{"compound": "RbCuCl3(100) slab", "space_group": "I4/mcm, tetragonal", "system": "7.0 Å thick film", "method": "PBEsol", "remark": "doubtful", "WF [eV]": 6.34}